{"formula": "ZrO2 (polar orthorhombic, No. 29) doped with Y and Ta on 6.25% and 6.25% of the cation sites respectively", "case": "(001) film with ε_xx = ε_yy = 0% in the film plane, one Zr28Y2Ta2O64 SQS supercell, homogeneous reversal, former spacer layers carrying the polarization afterwards and former polar layers acting as spacers", "xc": "r2SCAN+rVV10", "remark": "not checked against measurements", "ferroelectric switching energy barrier [meV per formula unit]": 36.0, "energy of the polarization-reversed state with respect to the starting state, for a fixed dopant arrangement [meV per formula unit]": -2.0, "spontaneous polarisation along c, taken as half the switched charge [μC/cm2]": 53.1}
{"formula": "Ga-substituted wurtzite Al0.67Sc0.33N (25% cation-site substitution)", "case": "stress-free, one Al20Sc16Ga12N48 SQS, homogeneous ferroelectric reversal along the path through the layered-hexagonal nonpolar reference", "xc": "HSE06 on r2SCAN+rVV10 geometries", "remark": "not checked against measurements", "ferroelectric switching energy barrier [meV per formula unit]": 138.7}
{"formula": "wurtzite-structure AlN with 18.8% cation-site occupancy by hafnium and 6.25% charge-compensating metal-site vacancies", "case": "stress-free, one Al36Hf9N48 SQS, homogeneous ferroelectric reversal along the path through the layered-hexagonal nonpolar reference", "xc": "GGA-PBEsol", "remark": "not checked against measurements", "ferroelectric switching energy barrier [meV per formula unit]": 70.5, "energy of the polarization-reversed state with respect to the starting state, for a fixed dopant arrangement [meV per formula unit]": 10.6, "spontaneous polarisation along c, taken as half the switched charge [μC/cm2]": 108.7}
{"formula": "polar orthorhombic (Pca21) HfO2 with Ce on 6.25% of the cation sites", "case": "(111) film at -1% biaxial strain, one quasi-random Hf30Ce2O64 cell, uniform polarization reversal with oxygen crossing the cation planes, through Pbcm", "xc": "r2SCAN meta-GGA", "remark": "not checked against measurements", "ferroelectric switching energy barrier [meV per formula unit]": 172.5, "energy of the polarization-reversed state with respect to the starting state, for a fixed dopant arrangement [meV per formula unit]": 2.9, "spontaneous polarisation along c, taken as half the switched charge [μC/cm2]": 69.7}
{"formula": "polar o-HfO2 co-doped with cation-site Al (6.25%) and anion-site F (3.12%)", "case": "stress-free, single Hf30Al2O62F2 special quasirandom structure, lowest-barrier path found without constraints for polarization reversal in 32 formula units", "xc": "r2SCAN meta-GGA", "remark": "not checked against measurements", "ferroelectric switching energy barrier [meV per formula unit]": 60.8}
{"formula": "polar orthorhombic (Pca21) ZrO2 with Sc on 6.25% of the cation sites and compensating vacancies on 1.56% of the O sites", "case": "(001) film at +2% biaxial strain, one quasi-random Zr30Sc2O63 cell, uniform polarization reversal with oxygen crossing the cation planes, through Pbcm", "xc": "HSE06 on r2SCAN+rVV10 geometries", "remark": "not checked against measurements", "ferroelectric switching energy barrier [meV per formula unit]": 177.2}
{"formula": "B-substituted wurtzite AlN (8.33% cation-site substitution)", "case": "(0001) thin film, -2% epitaxial strain, one Al44B4N48 SQS supercell, lowest unconstrained path found for ferroelectric switching of 48 f.u.", "xc": "r2SCAN meta-GGA", "remark": "not checked against measurements", "ferroelectric switching energy barrier [meV per formula unit]": 87.5}
{"formula": "vacancy-compensated Sr-doped Pca2₁ ZrO2, Sr on 3.12% of cation sites and vacancies on 1.56% of O sites", "case": "(001) thin film, 0% epitaxial strain, one Zr31SrO63 SQS supercell, lowest unconstrained path found for ferroelectric switching of 32 f.u.", "xc": "HSE06 on r2SCAN+rVV10 geometries", "remark": "not checked against measurements", "ferroelectric switching energy barrier [meV per formula unit]": 34.6}
{"formula": "vacancy-compensated Ca-doped Pca2₁ ZrO2, Ca on 3.12% of cation sites and vacancies on 1.56% of O sites", "case": "(001) film with ε_xx = ε_yy = -1% in the film plane, one Zr31CaO63 SQS supercell, homogeneous reversal, former spacer layers carrying the polarization afterwards and former polar layers acting as spacers", "xc": "HSE06 on r2SCAN+rVV10 geometries", "remark": "not checked against measurements", "ferroelectric switching energy barrier [meV per formula unit]": 41.6}
{"formula": "Mo-substituted orthorhombic Pca2_1 Hf0.5Zr0.5O2 (Mo on 12.5% of cation sites) compensated by vacancies on 6.25% of cation sites", "case": "zero stress, one Zr14Hf12Mo4O64 SQS supercell, coherent switching path through the t-phase", "xc": "r2SCAN+rVV10", "remark": "not checked against measurements; the tetragonal structure is distorted", "ferroelectric switching energy barrier [meV per formula unit]": 61.1, "energy of the polarization-reversed state with respect to the starting state, for a fixed dopant arrangement [meV per formula unit]": 20.8, "spontaneous polarisation along c, taken as half the switched charge [μC/cm2]": 35.4}
{"formula": "vacancy-compensated Al-doped Pca2₁ ZrO2, Al on 6.25% of cation sites and vacancies on 1.56% of O sites", "case": "σ = 0, one Zr30Al2O63 SQS supercell, coherent polarization reversal with polar/spacer layer exchange", "xc": "HSE06 on r2SCAN+rVV10 geometries", "remark": "not checked against measurements", "ferroelectric switching energy barrier [meV per formula unit]": 25.0}
{"formula": "ZrO2 (polar orthorhombic, No. 29) doped with Sc and Nb on 6.25% and 6.25% of the cation sites respectively", "case": "σ = 0, Zr28Sc2Nb2O64 SQS (one configuration), homogeneous P reversal through Pbcm, O anions traversing the metal planes", "xc": "r2SCAN meta-GGA", "remark": "not checked against measurements", "ferroelectric switching energy barrier [meV per formula unit]": 134.6, "energy of the polarization-reversed state with respect to the starting state, for a fixed dopant arrangement [meV per formula unit]": 1.0, "spontaneous polarisation along c, taken as half the switched charge [μC/cm2]": 68.3}